First-principles data

Calculations on the gas-phase formation of TaH₂(CH₃O)₃ and BH₂OCH₃ from TaH(CH₃O)₄ and BH₃ via ligand exchange with ωB97X-D3(BJ) yield a length of the new tantalum–hydrogen bond in the first reaction product of 1.79 Å, a Mayer bond order (MBO) of the newly formed Ta–H bond in the first product of 0.98, a Hirshfeld charge of Ta in the first product of 0.70 e, a length of the new boron–oxygen bond in the second reaction product of 1.34 Å, a B–O Mayer bond order in the second product (new bond) of 1.38 and a B Hirshfeld charge (product 2) of 0.19 e. With HISS, we obtain for an O vacancy near the interface of amorphous ZrO2 on amorphous SiO2 (1.2 Å into the amorphous ZrO2 from interface 1) (remark: one site in one model; a metastable level in HSE06; the glass itself may hold the carrier; the defect moves or rebonds away from this site; a lower structure may be missing; the same calculation in HSE06 missed its lab check) a (+2/+1) charge transition level above the VBM of amorphous ZrO₂ of 5.65 eV. Calculations on the S–vacancy pair in diamond (C) (global-minimum configuration found for each charge state) with DFT-HSE06 yield a (-1/-2) level relative to the valence band maximum of 4.68 eV, a shift per unit pressure of the (-1/-2) defect level measured from the valence band edge, ET − EV of 11 meV/GPa and a pressure coefficient of EC − ε(-1/-2) of -5 meV/GPa. Calculations on the gas-phase insertion WBr5 + SiCl2 → W(SiBrCl2)Br4 with collision theory for hard spheres 5 Å across (remark: not checked against measurements; no saddle was found, and the real rate may be far lower; may be far slower at low pressure) yield a common logarithm of an upper bound on the second-order rate coefficient in cm³ molecule⁻¹ s⁻¹ at 100 °C in the infinite-pressure limit of -9.6, a common logarithm of an upper bound on the second-order rate coefficient in cm³ molecule⁻¹ s⁻¹ at 200 °C in the infinite-pressure limit of -9.6, a common logarithm of an upper bound on the second-order rate coefficient in cm³ molecule⁻¹ s⁻¹ at 300 °C in the infinite-pressure limit of -9.5 and a common logarithm of an upper bound on the second-order rate coefficient in cm³ molecule⁻¹ s⁻¹ at 400 °C in the infinite-pressure limit of -9.5. Calculations on 4H-SiC (P63mc) with a substitutional Tl concentration of 1.3×10²¹/cm³ (2.78% of C lattice sites) (dopants: neutral and periodic, site: hexagonal, neighbors: 4 Si, lattice: undoped r2SCAN, site symmetry: 3m, SOC: off) with HSE06 on r2SCAN geometries (remark: not checked against measurements; another form is close in energy, and other methods may prefer it) yield a Tl character of the CBM of 6.5 % and an exchange splitting of the conduction band minimum (minority minus majority spin) of 0.025 eV. Calculations on Mn on Ga's site next to P on N's site in wurtzite GaN [P63mc] (charge 0, spin 2, about C3v symmetry, nucleus: Mn with 3 N at 1.99 Å and 1 P at 2.24 Å, part of the defect and with the most spin) with PBEsol on HSE06 geometries (remark: not checked against measurements) yield a CQ(⁵⁵Mn) of 122 MHz. Calculations on Ti replacing Mg paired with a Mg monovacancy in rock-salt MgO (global-minimum configuration found for each charge state) with DD-r2SCAN (remark: not checked against measurements) yield a defect relaxation volume in charge state -1 at EF = E_VBM of 3.4 Å3 and a relaxation volume in charge state -1 with the Fermi level at the conduction band minimum of -7.0 Å3. Calculations on one CO2 molecule in low-density amorphous SiO₂ (in the limiting constriction of one cell, whose centre lies 2.91 Å from the nearest atom of the undistorted network, shortest contact 2.93 Å for O···O) with r2SCAN on r2SCAN+rVV10 geometries (remark: not checked against measurements; the glass is a bond-switching model; one of the path's saddles is unconfirmed, so the barrier may be too low; the top is approximate, as no saddle converged) yield an ETS − E_gas for permeation (TS: highest point of the easiest path through the glass, gas: free-gas reference state) of -0.08 eV and a migration energy Em (deepest site to the peak of the lowest-barrier path across the glass) of 0.11 eV. With HSE06 ΔSCF on r2SCAN geometries, we obtain for Cl replacing Se paired with N replacing Se in zinc-blende ZnSe (charge 0, atom: N with 4 Zn at 1.92 to 1.99 Å, part of the defect) (remark: such values missed their lab check) a ΔEB(N 1s) relative to N_Se (q = -1) of 0.44 eV. Calculations on magnesium-doped BeO, hexagonal BN-like polymorph with planarity enforced, 16.7% cation-site doping (unstressed, disorder represented by a single Be₄₀Mg₈O₄₈ quasirandom cell) with DFT (LDA) (remark: not checked against measurements) yield a ΔE vs. wurtzite (B4) of 272.0 meV per formula unit. With binary-encounter-Bethe (BEB) theory on Hartree-Fock orbitals with an ωB97M-V threshold, we obtain for gaseous WCl4(OiPr)2 (name: tetrachlorodiisopropoxotungsten) (remark: not checked against measurements) an electron-impact total ionization cross section (TICS) at 12 eV of 0.247 Å², an electron-impact total ionization cross section (TICS) at 15 eV of 2.76 Å², an electron-impact total ionization cross section (TICS) at 20 eV of 10.1 Å², an electron-impact total ionization cross section (TICS) at 30 eV of 21.2 Å², an electron-impact total ionization cross section (TICS) at 50 eV of 31.0 Å² and an electron-impact total ionization cross section (TICS) at 70 eV of 33.4 Å². Calculations on Bi on Ta's site in amorphous TaC (mean over sites) with RPBE on r2SCAN geometries (remark: not checked against measurements; a learned potential made the glass; some hops don't start from their lowest state; only 2 sites gave a value; sites were chosen for an easy hop of the host's atom) yield a migration energy for exchange with a neighbouring Ta vacancy of 0.76 eV.